DFT results

At the transition-state theory on HSE06-D3(BJ)//r2SCAN+rVV10 level, the reaction Ru(tmm)(CO)3 → Ru(tmm)(CO)2* + CO (Ru(tmm)(CO)3 = tricarbonyl(trimethylenemethane)ruthenium) on bare noncrystalline HfO2 (1.19 nm² cell, gas at 10 Pa) (remark: r2SCAN+rVV10 missed its lab check on sticking probabilities; one patch of a glass that a learned potential made; the adsorbed molecule has a nearly broken bond) shows a log10 of the net rate per site in s⁻¹ at 150 °C, ignoring competing reactions of -4.4, a log10 of the net rate per site in s⁻¹ at 250 °C, ignoring competing reactions of -3.6, a log10 of the net rate per site in s⁻¹ at 350 °C, ignoring competing reactions of -3.2 and a log10 of the net rate per site in s⁻¹ at 450 °C, ignoring competing reactions of -2.8.